First-principles data

| compound | space group | case | method | remark | total magnetic moment per atom [μB per atom] |
|---|---|---|---|---|---|
| MnRhCoSi | F-43m | -3% biaxial (001) strain at constant perpendicular cell length | DFT (r2SCAN) | - | 1.25 |
| YUO₄ | P4/mmm | - | PBEsol+U+SOC | - | 0.12 |
| Nd₂FeNiO₆ | P4/mmm | - | DFT (PBEsol) | - | 0.98 |
| BaFeS₂O₈ | P-3m1 | +1.5% uniaxial strain parallel to [0001] | DFT (PBEsol) | - | 0.33 |
| C₂H₈MnN₂O₄Te₂ | P2₁/c | at 8 GPa | B3PW91 | - | 0.26 |
| NiO | R3m | - | PBEsol+SOC | - | 0.89 |
| PtNi4 | I4/mmm | - | TASK | - | 0.66 |
| Pt₃Ni₄ | R3 | - | hybrid DFT (HSE06) | - | 0.70 |
| TiCoNi₄Al₈ | P2/m | - | DFT (PBEsol) | - | 0.07 |
| WNiCoCu | F-43m | with the lattice vectors of WRhCoCu | hybrid DFT (HSE06) | doubtful | 0.50 |
| MnPtFe₄ | Cmmm | - | HISS | - | 2.79 |
| Mg₅CrNi₂O₈ | P4/mmm | - | DFT (PBEsol) | - | 0.41 |
| BaCrS₂ | P4/nmm | AFM ↑↓↑↓ | WC | - | 0.00 |
| V₂CrS₄Se₂ | P3m1 | - | hybrid DFT (HSE06) | doubtful: the run may have ended in a false, metastable or unconverged electronic or spin state | 0.22 |
| SrNiO3 | Pm-3m | - | MN15-L | doubtful | 0.00 |
| TiV₃SSe₇ | Pm | with the lattice vectors of TiMo₃SSe₇ | OFR2 | - | 0.25 |